r2SCAN predicts that Hf2FeP2 (space group P6_3/mmc, No. 194) (ISPIN = 1) has a volume of 15 Å³/atom.
r2SCAN+U gives NdMnReO6 (space group P2_1, No. 4) a volume of 13 Å³/atom.
PBE gives CeW4B5 (space group Cmcm, No. 63) a volume of 12 Å³/atom.
r2SCAN gives SrCoZnIn4 (space group P4/mmm, No. 123) a volume of 23 Å³/atom.
r2SCAN+U predicts that RbCrF4 (space group C2/c) has a volume of 15 Å³/atom.
r2SCAN gives K4NiSn4 (space group P4_2/n, No. 86) a volume of 36 Å³/atom.
r2SCAN predicts that CsMnFeAs2 (space group Cccm, No. 66) has a volume of 26 Å³/atom.
r2SCAN predicts that Ni5O6 (space group P4/mmm, No. 123) has a volume of 9 Å³/atom.